Calculated properties

NH4Zn4(NH3)(PO4)3 (space group P-1)
functional: DFT (r2SCAN)
⟨q_Bader⟩(Zn): 1.39 e
⟨q_Bader⟩(P): 3.87 e
⟨q_Bader⟩(O): -1.52 e
⟨q_Bader⟩(N): -1.18 e
⟨q_Bader⟩(H): 0.48 e

Ba2AlF7 (barium aluminum fluoride) (space group C2/c)
functional: hybrid DFT (HSE06)
computed minimum direct band gap: 8.83 eV
computed E_gap with SO coupling: 8.82 eV

SrY2Si2S8 (space group Cc)
functional: DFT (r2SCAN)
distance to the convex hull: 0.0 meV atom⁻¹
E_coh per atom: 5.00 eV per atom
crystallographic density Dx: 3.20 g/cc

YPt6Sn intermetallic (space group P4/mmm)
functional: DFT (r2SCAN)
ħω_p (intraband, unscreened): 3.81 eV
minimum unscreened ħω_p over polarizations: 3.72 eV
first (lowest) plasmon energy: 13.21 eV
solar absorptance αs (opaque): 43 %
light transmittance τv of a 10 nm layer: 16 %
width of the energy range where the principal components of Re ε differ in sign: 0.00 eV